Task: estimate the r2SCAN meta-GGA result for Si on Ti's site in TiAl3 (I4/mmm).
Answer: partial charge on silicon from Bader analysis -1.26 e, μ(Si) 0.0 Bohr magnetons, V_rel 1.6 Å³ and d_min(Si-Al) 2.69 angstrom

Task: estimate the PBEsol with a finer k-mesh on r2SCAN+rVV10 geometries result for a shorted FeCAP made of (001)-oriented Pca21 Hf0.5Zr0.5O2 and W(111) electrodes (monodomain ferroelectric 8 cation layers thick, bcc W strained to be commensurate with it, ordered cation sublattice, sharp interfaces, zero of polarization at cubic fluorite) (remark: the same calculation in HSE06 missed its lab check; the electrode is strained by up to 6.7%).
Answer: n-type Schottky barrier with polarisation pointing away from the interface 1.32 eV, n-type SBH (polarization into the interface) 1.89 eV, EF − EV at the interface that the polarisation points away from 2.75 eV and hole Schottky barrier height with polarization pointing toward the interface 2.17 eV